With DFT (r2SCAN), we obtain for the (001) surface plane of FeBiO in No. 12 a surface formation energy of 0.31 J/m2.
Calculations on the (20-21) surface of ZrCo6Ge6 in P6/mmm (no spin) with DFT (r2SCAN) yield a surface formation energy of 1.73 J/m2.
Calculations on the (112) surface of Y4Al4O11 in P1 with DFT (r2SCAN) yield a surface formation energy of 1.56 J/m2.
Calculations on the (114) surface plane of RhFe3 in No. 123 with DFT (r2SCAN) yield a surface formation energy of 2.62 J/m2.